Computed values

| Compound | Symmetry | Case | Functional | Remark | Result | experimental value |
|---|---|---|---|---|---|---|
| AlB2-type NbB2 | - | ε_[0001] = -1%, uniaxial | SevenNet-l3i5 (machine-learned potential) | - | strain energy per atom 0.909 meV atom⁻¹; uniaxial stress (tension positive) -3.134 GPa | - |
| Sb4SSe2Te3 | Cm | - | PBE+D3(BJ) | - | distance from selenium to the closest atom in its first coordination shell 2.790 Å; longest Se bond length in the first coordination shell 2.997 Å | - |
| Au1 Ni2 Sn1 | Fm-3m | - | DFT-PBEsol | - | atomic volume 14.3 Å³ per atom | - |
| BeAg4O6 | R-3m | - | DFT-PBE | - | atomic volume 14.8 Å³ per atom | - |
| Cl2 O1 Ru1 | - | freestanding sheet, ε_biax = +1% in plane | DFT-PBE | - | frequency of the lowest Γ-point optical mode (negative values denote imaginary frequencies) 129.7 cm-1 | - |
| Re2 S4 Se2 V1 | - | freestanding sheet, ε_biax = +4% in plane | rev-vdW-DF2 | doubtful | E_vac − E_F 4.41 eV | - |
| rock-salt TiN | Fm-3m | ε_[001] = +2%, uniaxial | PBE+D3(BJ)-ATM | - | calculated band gap E_g 0.00 eV | unstrained TiN (rock-salt (B1), Fm-3m): band gap = 0 eV (a metal, no gap) |
| O2 Pb1 Zn1 | P4/nmm | +1% equibiaxial strain in (001) | DFT (LDA) | - | electron effective mass m* 0.25 m_0 | - |